Calculated properties

Compound  Symmetry  Case  Method  Remark  Result
indium gallium oxide (amorphous, 2 In per 1 Ga)  -  O atom (of a hydroxyl; neighbours In at 2.17 Å (which has 6 O), In at 2.20 Å (6 O), In at 2.27 Å (6 O); H at 0.974 Å; 0.97 Å from the defect) at an O vacancy holding two H (charge +2; as one H on metal and a hydroxyl; the missing O was bonded to 1 In and 2 Ga; nearest metals Ga at 2.0 Å, Ga at 2.1 Å, In at 2.4 Å, In at 3.0 Å and Ga at 3.7 Å)  HSE06 ΔSCF on r²SCAN geometries  a learned potential made the glass; without the cell's charged background, about 0.2 eV higher per unit of positive charge  core-level O 1s binding-energy shift (relative to its element's mean in the defect-free film) 2.29 eV
AlH(CH3)2* dissociation into Al(CH3)2* and H* on Al-terminated Al3Ti(110) with 10.0 preadsorbed Cl atoms per nm²  -  cell cross-section 1.4 nm^2  RPBE//rev-vdW-DF2  the layer has a lower arrangement that the search missed; the barrier may be far too high, as the path may not begin at the reactant's lowest pose; the saddle has no imaginary mode on a rigid slab; the surface itself rearranges; may include a further rebuilding of the surface; any barrier to entering the layer is left out  energy of the transition state relative to the gas-phase reactant -0.18 eV
ordered Hf0.5Zr0.5O2  Pc, No. 7  lanthanum-titanium pair (La_{Hf}–Ti_{Hf}), ordered phase of the alloy, minimum-energy defect configuration at each q  DFT-HSE06  not checked against measurements  lowest principal value of the elastic dipole (positive if it expands the crystal) (charge -1, Fermi level at the valence band top) 10.7 eV; middle principal value of the elastic dipole (positive if it expands the crystal) (charge -1, Fermi level at the valence band top) 13.5 eV; highest principal value of the elastic dipole (positive if it expands the crystal) (charge -1, Fermi level at the valence band top) 22.9 eV
diffusion of the interstitial H along the coincidence interface of tetragonal MoSi2(110) with Si-terminated 3C-SiC(111)  -  surface cell ratio 4:9, misorientation 0.1°, ε1 = -2% and ε2 = -2.3% in SiC  DFT-r2SCAN  this method missed its lab check; an idealized interface  segregation energy from the same defect in bulk MoSi2 (negative if bound) -1.25 eV
Si(111):H (1 H per top Si)  -  etch step (*Si)SiH2F + H(g) → *Si• + SiH3F(g) (H• breaking the last Si-Si back bond), supercell cross-section 1.15 nm²  HSE06-D3(BJ)//r²SCAN+rVV10  this method missed its lab check on barriers; no saddle was found; semilocal DFT tends to lower or remove radicals' barriers  overall barrier (largest rise from any state to a later one, desorption included) 0.30 eV
PtAl2  Fm-3m  Li on Pt's site  DFT-r2SCAN  not checked against measurements  solution energy (against bulk Li and bulk Pt) 3.73 eV
gaseous GeHBr3  -  name: tribromogermane  G0W0@ωB97X-D3(BJ)//ωB97X-D3(BJ)  not checked against measurements  binding energy of occupied level 7 (counted from the highest, with levels of like energy grouped) 24.5 eV; binding energy of occupied level 8 (counted from the highest, with levels of like energy grouped) 25.3 eV
aqueous ClO⁻ oxidation of Si–H in Si(OSiH3)(SiH3)2-H, a native-oxide-on-silicon cluster model  -  multistep oxidation in 1 M etchant with 3 extra explicit solvent waters  LC-ωPBE-D3(BJ)/SMD//B3LYP-D4  this method missed its lab check; only the oxidant's O transfer was searched, and its Cl transfer may be much faster  Gibbs energy barrier at 25 °C (largest rise from the reactants or any minimum reached first) 84.6 kJ/mol; log10 of the Eyring rate per bond in s⁻¹ (25 °C, 1 mol/L of etchant) -2.0
non-crystalline In–Ga–Zn oxide with [In]:[Ga]:[Zn] = 2:1:3  -  O atom (neighbours Zn at 1.92 Å (which has 4 O), Zn at 1.97 Å (4 O), In at 2.19 Å (5 O), In at 2.20 Å (6 O); 2.67 Å from the defect) at an O vacancy holding one H (charge +1; as H on metal; the missing O was bonded to 2 In and 2 Zn; nearest metals Zn at 2.0 Å, In at 2.1 Å, In at 2.4 Å, Zn at 2.5 Å and Zn at 3.5 Å)  HSE06 on r²SCAN geometries  such values missed their lab check; a learned potential made the glass; the sign means little, as η is near 1  quadrupole coupling C_Q of ¹⁷O -1.55 MHz; field-gradient asymmetry η 0.65
freestanding anatase-phase (I41/amd) TiO2 nanosheet with (101) faces and 6 cation layers  -  2 × 1 lateral supercell, no passivation, Ca_Ti ×1 and V_O ×1 per 39 Å² cell, dopants in the mid-slab layers  r²SCAN+rVV10  not checked against measurements  mean change on doping in the bond vectors of cation layer 1 (counted from the surface, mean of both faces) 0.03 Å; mean change on doping in the bond vectors of cation layer 2 (counted from the surface, mean of both faces) 0.06 Å; mean change on doping in the bond vectors of cation layer 3 (counted from the surface, mean of both faces) 0.34 Å
CH3CH2CH2C* → CH3CH2CHC* + H* on Al/Ru-terminated RuAl(110)  -  -  rev-vdW-DF2  not checked against measurements  reaction energy (each species adsorbed separately) 0.00 eV
orthorhombic HfSi2  Cmcm, No. 63  mode I cleavage on (110), C49 (axes c < a < b), 0.70 Å gap between the separated planes, Si outermost on each side  PBEsol on rescaled r²SCAN geometries  not checked against measurements; may be of another magnetic state  rigid work of separation (both faces together, unrelaxed) 4.40 J/m²; peak traction (in rigid separation, estimated at r2SCAN's peak opening) 27.3 GPa
monoclinic HfO2  -  calcium-copper pair (Ca_{Hf}–Cu_{i}), charge 0, spin 1/2, about C1 symmetry, nucleus: O with 1 Cu at 1.90 Å, 2 Hf at 2.06 to 2.14 Å and 1 Ca at 2.33 Å, 1.9 Å from the atom with the most spin  DFT-HSE06  -  isotropic ¹⁷O hyperfine coupling a -43.9 MHz; axial ¹⁷O hyperfine coupling b (A∥ = a + 2b) -14.7 MHz; quadrupole coupling eQVzz/h of ¹⁷O -3.70 MHz; field-gradient asymmetry η 0.44; net spin on the atom (in its Voronoi cell) 0.083 electrons; net s spin on the atom (in its PAW sphere) 0.006 electrons
clean W(110)  -  Cl atom (bonded to Si, and to W of the surface; one of 3 alike) of intact adsorbed SiCl4, 0.88 nm⁻² coverage  RPBE ΔSCF on r²SCAN+rVV10 geometries  not checked against measurements; at best metastable, as a reacted form is lower  core-level Cl 2p3/2 binding-energy shift (relative to Cl bonded to Si in gaseous SiCl4, after adding the adsorbate-free surface's work function) -1.29 eV
Pt at the coincidence interface of Cu(111) with Ta-terminated WC-type TaN(0001)  -  one solute atom per 0.66 nm², matched at 4:3 surface cells, rotated by 30°, TaN strained by -0.6% and -0.6%  DFT-PBEsol  not checked against measurements; an idealized interface, with no sites tried inside the TaN  segregation energy from a substitutional site in bulk Cu (negative if bound) (most stable site) -0.43 eV
wurtzite AlN  P63mc  S on N's site next to Si on Al's site, charge 0, atom: S with 3 Al at 2.20 to 2.24 Å and 1 Si at 2.50 Å, part of the defect  PBEsol ΔSCF on r²SCAN geometries  such values missed their lab check, which had only other elements  core-level S 2p binding-energy shift (relative to S on N's site at charge +1) -0.90 eV
orthorhombic TiSi  Pnma, No. 62  substitutional cobalt on the titanium site (Co_{Ti})  DFT-r2SCAN  -  Bader charge of Co 0.02 e; magnetic moment of Co 1.28 μB; relaxation volume -4.3 Å³; shortest Co-Si distance 2.44 Å
β-ZrF4 (-111) facet  -  ligand transfer F* + Ga(NMe2)3 → NMe2* + GaF(NMe2)2, which hands NMe2 to a top Zr atom (originally bonded to 6 F), 1.80 nm^2 surface supercell  r²SCAN+rVV10  this method missed its lab check on barriers; a higher saddle may lie on the way; a lower path may exist  activation barrier (from the adsorbed state) 0.81 eV; transition-state energy (relative to the separated reactants) -0.83 eV; reverse barrier (from the adsorbed products) 0.24 eV
tetragonal Pt2Si  I4/mmm, No. 139  self-supporting film (orientation (001), thickness 0.7 nm), thickness 5 atomic layers, two Si-terminated surfaces, T = 300 K, I ∥ [010]  RPBE on rescaled r²SCAN geometries  not checked against measurements  ballistic conductance per width (Fermi level shifted by -0.2 eV) 5.51 G₀/nm; ballistic conductance per width (Fermi level shifted by -0.1 eV) 5.74 G₀/nm; ballistic conductance per width (Fermi level shifted by +0.1 eV) 5.53 G₀/nm; ballistic conductance per width (Fermi level shifted by +0.2 eV) 5.42 G₀/nm
the reaction HCl* → Cl* + H* on Al/Ir-terminated IrAl(110) precovered with 7.8 Cl per nm²  -  1.02 nm² cell  r²SCAN+rVV10//rev-vdW-DF2  the same calculation in rev-vdW-DF2 missed its lab check on clean surfaces' barriers; the layer rearranges into a higher form than its reference, and a lower one may exist; the barrier may be too high, as the path starts above the reactants' lowest state  reverse activation barrier from the separately adsorbed products 0.97 eV
vacant O site near the interface of orthorhombic-phase HfO2(100) on amorphous Al2O3  -  2.8 Å into the orthorhombic HfO2 from interface 2, at a site bonded to 4 Hf, Fermi level at the VBM of orthorhombic HfO2, against O2 molecules  DFT-HSE06  one site in one model; not checked against measurements  formation energy (charge +1) 2.46 eV; formation energy (charge 0) 6.17 eV; formation energy (charge -1) 11.51 eV; formation energy (charge -2) 17.10 eV
(0001)-oriented β-Si3N4 with surface concentrations of 6.0 × 10¹⁴ NH2/cm² and 6.0 × 10¹⁴ NH/cm²  -  C atom (in a molecule with no bond to the surface; bonded to 3 H and N; one of 4 alike) of intact adsorbed Hf(NEtMe)4, 0.67 nm⁻² coverage  r²SCAN on r²SCAN+rVV10 geometries  -  Bader charge of C (ground state) 0.36 e; Bader charge of C (with the core hole, counting its charge) -0.74 e; adsorbate's gain of Bader electrons with the core hole (which overstates the charge transfer) 0.06; range of the initial-state C 1s shifts over the like atoms (highest less lowest) 0.29 eV
product-side complex on the gas-phase ligand-exchange pathway from SiHCl2CH3 + Al(CH3)3 to SiCl2(CH3)2 + AlH(CH3)2  -  multiplicity: singlet  ωB97M-V//ωB97X-D3(BJ)  not checked against measurements  enthalpy at 298 K relative to the separated reactants -51.7 kJ/mol
amorphous WO3 network  -  reaction W-O + HBr → W-Br + H-O of one molecule with one W-O bond, at one 1.69 Å bond picked as typical, with the attacked W bonded to 5 O, and the leaving O to 1 W, with the molecule beside it, before it reacts  r²SCAN+rVV10  a learned potential made the glass; its cells are open ones, with large voids  Bader charge of the attacked W 2.99 e; Bader charge of the leaving O -0.83 e; Bader charge of the molecule's Br -0.16 e; Bader charge of the transferred H 0.20 e